Formula, Space group, System, Method, Remark, Result
amorphous In-Ga-Zn oxide (In:Ga:Zn = 1:4:1), -, "O atom (bonded to 1 Ga and 2 Zn; 1.63 Å from the defect) at an O vacancy with one H 2.5 Å away (charge +1; as H on metal; the missing O was bonded to 3 Ga; the metals nearest to the vacant site are Ga at 1.8 Å, Ga at 2.2 Å, Ga at 2.3 Å, Zn at 2.8 Å and Ga at 3.1 Å)", HSE06 on r2SCAN geometries, such values missed their lab check; a learned potential made the glass, quadrupole coupling C_Q of ¹⁷O 5.05 MHz
ordered Hf0.5Zr0.5O2, No. 7, "N dopant on an O site, on the O site with 2 Hf + 1 Zr neighbours at a mean 2.11 Å, net spin 1 μB at charge 0 and 0 μB at charge -1, in a metastable form at charge -1", DD-r2SCAN, one charge is never the lowest (negative U); the host also self-traps holes; such values missed their lab check, vertical emission energy if radiative (hole capture at charge -1) 1.46 eV; vertical photoionization energy (hole release from charge 0) 3.99 eV
"Pca2₁ HfO2 with 6.25% Ba on cation sites, compensated by vacancies on 3.12% of O sites", -, "(111) film at 0% biaxial strain, one quasi-random Hf30Ba2O62 cell, lowest unconstrained path found for polarization reversal in 32 formula units", GGA-PBEsol, not checked against measurements, switching barrier 26.1 meV per formula unit
clean (111) surface of gold, -, "etch step HCl(g) → Cl (on 3 Au) + H (on 1 Au) (HCl breaking its H-Cl bond), 1.16 nm² cell", r2SCAN+rVV10, not checked against measurements, activation barrier (from the adsorbed state) 0.56 eV; transition-state energy (relative to the separated reactants) 0.30 eV; reverse barrier 0.39 eV; overall barrier (largest rise from any state to a later one) 0.56 eV
amorphous In-Zn oxide (In:Zn = 1:5), -, "Zn atom (bonded to 5 O; to 4 O without the defect; 3.71 Å from the defect) at an O vacancy holding one H (charge -1; as H on metal; the missing O was bonded to 2 In and 1 Zn; nearest metals In at 1.7 Å, Zn at 1.8 Å, In at 2.6 Å, Zn at 2.8 Å and In at 3.0 Å)", HSE06 on r2SCAN geometries, "such values missed their lab check; a learned potential made the glass; it may ionize in a larger cell; metals trap two of the electrons, and in HSE06 such forms are almost never as stable as charge +1", quadrupole coupling C_Q of ⁶⁷Zn -12.4 MHz
diamond cubic Si, Fd-3m, "S on Si's site next to Sn on Si's site, charge +1, spin 1/2, about C3v symmetry, nucleus: S with 3 Si at 2.41 to 2.42 Å and 1 Sn at 2.65 Å, part of the defect, 2.41 Å from the atom with the most spin", DD-PBE0 on HSE06 geometries, probably depends on the cell's size, quadrupole coupling eQVzz/h of ³³S 6.93 MHz; net spin on the atom (in its Voronoi cell) 0.046 electrons
α-cristobalite SiO2(101) slab bearing 4.9 single silanols (≡Si-OH) per square nanometer of surface, -, "band of the Si-O stretch of OH bonded to Si (the higher in wavenumber of 2 such; one mode per cell) at the reacting site before the step Hf-O-H* + SiMe3(NMe2) → Hf-O-SiMe3* + HNMe2 (earlier: HfCl4 binds at O-H and loses Cl as HCl, then H2O replaces the grafted group's Cl with OH, releasing HCl (three times)), 1.6 nm² cell", GGA-PBEsol, such values missed their lab check in r2SCAN+rVV10, harmonic wavenumber 944 cm-1
cubic diamond (C), -, "Ge–N defect pair (Ge_C–N_C), charge 0, Cs symmetry", HSE06 at r2SCAN's lattice, -, mean distance from N to 2 C neighbours (for the defect's N) 1.424 Å
Ru, P63/mmc, "cleavage through a sheet of Co on Ru sites in the (0001) plane, 15.79 Co per nm² or 1 per primitive cell of the plane, neutral cell, cut between atomic planes 2.13 Å apart", r2SCAN meta-GGA, -, "rigid separation energy (rigidly separated, far apart) 4.830 J/m²"
interstitially incorporated Ir in amorphous La2Si2O7, -, mean over cells' lowest sites, r2SCAN meta-GGA, not checked against measurements; a learned potential made the glass, transition level above valence band (+3/+2) 1.23 eV; transition level above valence band (+2/+1) 1.85 eV; transition level above valence band (+1/0) 2.67 eV; transition level above valence band (0/-1) 2.98 eV
O4 Si1 Zr1, No. 141, "N dopant on an O site, net spin 2 μB at charge +3 and 1 μB at charge +2, in a metastable form at charge +2", DD-r2SCAN, one charge is never the lowest (negative U); the same atoms are lower as another defect, transition level above valence band (+3/+2) 2.42 eV; transition level below conduction band (+3/+2) 5.26 eV
diamond-cubic Ge, Fd-3m, "B on Ge's site next to N on Ge's site, net spin 0 μB at charge 0 and 1 μB at charge -1", HISS, "the pair isn't bound at some charges; from an extrapolated curve; such barriers missed their lab check, and real ones can be far lower", classical capture barrier from the configuration-coordinate curves (hole capture at charge -1) 0.81 eV
silicon-rich hydrogenated amorphous silicon nitride (SiN:H) with 13% H (modelled as Si52N56H16), -, "reaction Si-Si + H2 → Si-H + H-Si of one molecule with one Si-Si bond, at one 2.43 Å bond picked as typical, with the attacked Si bonded to 1 H, 2 N and 1 Si, and the leaving Si to 3 N and 1 Si at angles of 91°, 98° and 145° to the bond", transition-state theory on r2SCAN+rVV10, not checked against measurements; the glass is a bond-switching model; other bonds change too; no tunnelling or back reaction, "log10 of the prefactor in s⁻¹ (including the zero-point term, 900 °C) 11.1"
wurtzite AlN, P63mc, "Sr on Al's site, charge 0, spin 1/2, about Cs symmetry, nucleus: N with 3 Al at 1.90 to 1.93 Å and 1 Sr at 2.28 Å, with the most spin", HSE06 hybrid DFT, -, net p spin on the atom (in its PAW sphere) 0.499 electrons
orthorhombic Sb2S3, -, "Ag dopant on a Sb site, on the 4c site with 6 S neighbours at a mean 2.84 Å, with the pure elements as reservoirs", HSE06 hybrid DFT, not checked against measurements, formation energy with Fermi level at valence band top (charge +1) 1.01 eV
the reaction SiH3CH3* → CH3* + SiH3* on Si-terminated tetragonal MoSi2(112) precovered with 12.1 O per nm², -, 1.24 nm² cell, harmonic transition-state theory on optB88-vdW//rev-vdW-DF2, "the same calculation in rev-vdW-DF2 missed its lab check on clean surfaces' barriers; the surface itself rearranges; the layer rearranges into a higher form than its reference, and a lower one may exist; the layer has a lower arrangement that the search missed; may include a further rebuilding of the surface; only an estimate, as no saddle converged", "log10 of the backward rate constant in s⁻¹ (300 °C, per site at unit coverages) -4.3"
amorphous In-Zn oxide (In:Zn = 1:2), -, "O atom (bonded to 2 In and 2 Zn; 3.50 Å from the defect) at interstitial H (charge +1; as a hydroxyl; nearest metals In at 2.5 Å, In at 2.5 Å, In at 2.6 Å, In at 2.7 Å and In at 3.5 Å)", HSE06 on r2SCAN geometries, such values missed their lab check; a learned potential made the glass; includes a lasting rearrangement of the glass, quadrupole coupling C_Q of ¹⁷O 1.29 MHz
polar orthorhombic HfO2, No. 29, "W dopant on a Hf site, charge +1, spin 1/2, about C1 symmetry, nucleus: Hf with 7 O at 2.03 to 2.26 Å, 3.47 Å from the atom with the most spin", r2SCAN on HSE06 geometries, the electron may be partly the host's own, net spin on the atom (in its Voronoi cell) 0.003 electrons
zinc blende AlN co-doped with 2.08% Li and 4.17% Ti on the cation sites, -, "stress-free, one quasi-random Al45Ti2LiN48 cell", DFT-LDA, not checked against measurements, energy relative to the wurtzite phase 55.8 meV per formula unit
gas-phase dissociation Te(NH2)(NHtBu) → Te(NHtBu) + NH2, -, -, PBE0-D3(BJ)//ωB97X-D3(BJ), not checked against measurements, bond dissociation energy at 0 K 2.18 eV
non-crystalline SiCN hydrogenated to 21 at.% H (cell formula Si46N32C26H28), -, "reaction Si-N + H2 → Si-H + H-N of one molecule with one Si-N bond, at one 1.79 Å bond picked as typical, with the attacked Si bonded to 4 N, and the leaving N to 3 Si at angles of 115° and 124° to the bond", r2SCAN on r2SCAN+rVV10 geometries, "barely checked against measurements; the glass is a bond-switching model; this glass's gap and easiest reactions may be those of defects; probably about 0.2 eV too low, to judge by coupled cluster on molecules", transition-state energy (relative to the free gas and the empty glass) 2.53 eV; activation barrier (from the molecule's lowest state beside the bond) 1.96 eV
amorphous Ga-Zn oxide (Ga:Zn = 1:2), -, "Zn atom (bonded to 5 O; 3.12 Å from the defect) at an O vacancy holding two H (charge 0; as two H on metals; the missing O was bonded to 1 Ga and 3 Zn; nearest metals Zn at 2.0 Å, Ga at 2.2 Å, Zn at 2.3 Å, Zn at 2.3 Å and Ga at 3.3 Å)", r2SCAN meta-GGA, not checked against measurements; a learned potential made the glass; with the core hole its sign may differ, initial-state Zn 1s binding-energy shift (relative to its element's mean in the defect-free film) -0.56 eV; initial-state Zn 1s binding-energy shift (relative to the same atom without the defect) 0.01 eV
the first transition state in the aqueous cleavage of the Si-P bond of Si(OH)3-PH2 (a cluster model of phosphorus-doped silicon) by OH⁻, -, "3 further explicit waters, etchant at 1 mol/L, associative path; at this point: Si-O forms and H transfer", ωB97M-V/SMD//B3LYP-D4, -, Si-P Wiberg bond order (bond to the leaving group) 0.88; intrinsic atomic orbital charge on the central Si 1.61 e; intrinsic atomic orbital charge on the leaving P -0.22 e; Si-O Wiberg bond order (forming bond) 0.21
α-SnO, No. 129, "Na–H defect pair (Na_Sn–H_i), charge 0", r2SCAN meta-GGA, -, Bader charge of O (one atom 1.3 Å from the defect's centre) -1.31 e; Bader charge of O (one atom 2.3 Å from the defect's centre) -1.32 e; Bader charge of Sn (one atom 2.9 Å from the defect's centre) 1.32 e; Bader charge of O (one atom 2.9 Å from the defect's centre) -1.32 e; Bader charge of Sn (one atom 3.2 Å from the defect's centre) 1.33 e; Bader charge of O (one atom 3.2 Å from the defect's centre) -1.33 e
gaseous BMeF, -, name: fluoro(methyl)boron, binary-encounter-Bethe (BEB) theory on G0W0 levels//ωB97X-D3(BJ), not checked against measurements, "electron-impact ionization rate coefficient (Maxwellian electrons, kT = 2 eV) 1.7e-16 m³/s; electron-impact ionization rate coefficient (Maxwellian electrons, kT = 3 eV) 1.1e-15 m³/s; electron-impact ionization rate coefficient (Maxwellian electrons, kT = 5 eV) 6.9e-15 m³/s; electron-impact ionization rate coefficient (Maxwellian electrons, kT = 10 eV) 3.7e-14 m³/s"
amorphous In-Ga-Zn-O (In:Ga:Zn = 1:1:4), -, "Ga atom (bonded to 4 O; 3.56 Å from the defect) at interstitial H (charge -1; as H on metal; nearest metals Zn at 1.6 Å, Zn at 1.8 Å, Zn at 2.7 Å, Zn at 3.0 Å and Ga at 3.1 Å)", HSE06 on r2SCAN geometries, such values missed their lab check; a learned potential made the glass; usually not the lowest form at this charge, quadrupole coupling C_Q of ⁷¹Ga -12.4 MHz
bare rutile TiO2(110), -, "ordered monolayer of the phosphonic acid C12H24F3O3P (R-PO(OH)2 → RPO3H* + H*, R = 12,12,12-trifluorododecyl, H* on a surface anion), 3.92 molecules per nm², 3 per cell", rev-vdW-DF2, "not checked against measurements; sensitive to the slab's thickness; not every molecule is bonded to the surface; protons moved, so the layer isn't quite the equation's product", "reaction energy per molecule (from the uncoated surface and the gas, negative if favourable) -3.07 eV; reaction energy per area (from the uncoated surface and the gas, negative if favourable) -12.0 eV/nm²"
aqueous cleavage of the Si-N bond of SiCl(OH)2-NHSiH3 (a cluster model of nitride with leftover Cl) by two HF, -, "3 further explicit waters, etchant at 1 mol/L, its parts already together, associative path", r2SCAN-D4/SMD//B3LYP-D4, this method missed its lab check, Gibbs energy of the product complex relative to the separated reactants (25 °C) -71.7 kJ/mol
N2 O1 Si2, No. 36, "P–H defect pair (P_Si–H_i), in its lowest form at each charge", HSE06 hybrid DFT, not checked against measurements, relaxation volume (charge 0) -2.4 Å³; slope of the formation energy with tensile biaxial strain in the (001) plane (charge 0) 16 meV/%; slope of the formation energy with tensile strain under uniaxial stress along [100] (charge 0) -30 meV/%
pristine α-Al2O3(0001), -, "C atom (in C11H10Co2O5; bonded to H, C and 2 Co) of the adsorbed product of the step CCTBA → CO* + C11H10Co2O5* (CCTBA dissociates at its Co-C bond), coverage 0.73 per nm²", r2SCAN ΔSCF on r2SCAN+rVV10 geometries, not checked against measurements; the product may have lower forms, "core-level C 1s binding-energy shift (relative to C bonded to H, C and 2 Co in gaseous CCTBA) -1.15 eV; initial-state part of the C 1s shift (relative to C bonded to H, C and 2 Co in gaseous CCTBA) -0.37 eV; final-state (screening) part of the C 1s shift (relative to C bonded to H, C and 2 Co in gaseous CCTBA) -0.78 eV"
Ni2Si, Pnma, "Mo migration by the vacancy mechanism, on Ni's site, paired with a vacancy of Ni, axes b < a < c", PBEsol on r2SCAN geometries, the same calculation in r2SCAN missed its lab check, activation energy of diffusion at a fixed vacancy concentration 1.66 eV
rutile SnO2, -, "Ga–Nb defect pair (Ga_Sn–Nb_Sn), charge +1, spin 1/2, about Cs symmetry, nucleus: Sn with 6 O at 2.05 to 2.09 Å, 4.72 Å from the atom with the most spin, mean of 2 alike", HSE06 hybrid DFT, the isotropic part lacks core polarization, principal ¹¹⁹Sn hyperfine value (smallest in size) 17.4 MHz; principal ¹¹⁹Sn hyperfine value (middle in size) 20.6 MHz; principal ¹¹⁹Sn hyperfine value (largest in size) 20.7 MHz